Calculated properties

Task: estimate the MACE-MPA-0 (machine-learned potential) result for NiSbO2 [C2221, no. 20] (+2% uniaxial strain along [100]) (remark: doubtful: it relaxed to a cell whose proportions differ from the given one's by over 8%; without LO-TO splitting).
Answer: top zone-centre optical mode 516 cm^-1

Task: estimate the r2SCAN meta-GGA result for CaFe2Si2 [I4/mmm] (+2% uniaxial strain along [100]) (remark: without LO-TO splitting).
Answer: top zone-centre optical mode 366 cm^-1

Q: What does r2SCAN meta-GGA give for ZrTiNi2Ge4 [P4mm]?
A: The formation energy from the elements is -0.5 eV atom⁻¹.

Task: estimate the DFT-LDA result for PtSBr2 [P21/m] (-2% biaxial strain in the (100) plane).
Answer: lowest ω_opt(Γ) (< 0 if imaginary) 47.40 cm^-1

Q: What does HSE06 hybrid DFT give for orthorhombic PtSi [Pnma, no. 62] (-2% uniaxial strain along [001])?
A: The calculated band-gap energy is 0.0 eV.
Experimentally, unstrained PtSi (B31, Pnma) has a band gap of 0 eV (a metal, no gap).

Task: estimate the DFT (PBEsol) result for BaSrCu2S2F2 [P4mm, no. 99] (+3.6% shear strain between [110] and [001]) (remark: without LO-TO splitting).
Answer: top zone-centre optical mode 307 cm^-1

Q: What does rSCAN give for MoGeAs [P4/nmm, no. 129]?
A: The average volume per atom is 16 Å3/atom.

Task: estimate the r2SCAN meta-GGA result for Ba2MgCd3Ge4 [C222, no. 21] (+1% biaxial strain in the (001) plane, other dimensions held).
Answer: lowest ω_opt(Γ) (< 0 if imaginary) 39.99 cm^-1